[HSE] Sc2Zn [I4/mmm], (100) surface, 8.1 Å film (remark: doubtful: it includes the strain energy of another functional's geometry): surface formation energy = 1.40 J m⁻²
[r²SCAN] tetragonal Rh3TiHfY [I4/mmm, tetragonal]: computed energy band gap = 0.00 eV
[GGA-PBEsol] monoclinic TiHfK2S4 [P2/m, monoclinic]: atomic volume = 20.6 Å^3/atom
[GGA-PBEsol] trigonal Cu4Ti3Ge2 [P31m, trigonal], neutral copper antisite on the titanium site, supercell size: 27 atoms: mean density of states in a window of roughly ±0.4 eV centred on EF = 0.562 states/eV per atom
[GGA-PBEsol] rhombohedral GaTi2C [R3m, rhombohedral], (11-20)-oriented surface, 6.1 Å slab: surface formation energy = 2.50 J m⁻²
[GGA-PBEsol] monoclinic CoRh [C2/m, monoclinic]: mean density of states in a window of roughly ±0.2 eV centred on EF = 1.642 states/eV per atom, average electron speed at the Fermi level = 2.720 10⁵ m/s, spin polarisation near the Fermi level = 1.08 %, maximum atom-resolved spin moment = 1.486 μB
[r²SCAN+D3(BJ)-ATM] IrS2O8 [C2/m]: maximum atom-resolved spin moment = 0.502 μB
[LDA] tetragonal In2IrO6 [P42/mnm, tetragonal], (001)-oriented surface, 9.8 Å slab: mean density of states in a window of roughly ±0.2 eV centred on EF = 0.754 states/eV per atom, maximum atom-resolved spin moment = 0.001 μB
[r²SCAN+rVV10] W3MoS7Se [Pm], Br substituting for S (site 6 of 7), 1 in 28: lattice parameter a = 5.520 Å, b-axis length = 3.188 Å, c = 12.58 Å, ⟨d⟩ from the doped site to its 3 NNs = 2.620 Å, relative change in volume per atom = 0.063 %
[HSE] trigonal AlInSrGe2 [P3m1, trigonal]: mean density of states in a window of roughly ±0.2 eV centred on EF = 0.054 states/eV per atom
[r²SCAN] monoclinic Al5Ag7Y [C2, monoclinic], neutral silver antisite on the aluminum site (site 1 of 3), supercell size: 26 atoms: mean density of states in a window of roughly ±0.4 eV centred on EF = 0.300 states/eV per atom
[GGA-PBEsol] tetragonal Li2ClBr [P-4m2, tetragonal], neutral chlorine vacancy, 32-atom host supercell, chemical potentials taken from the elemental phases: E_f = 4.62 eV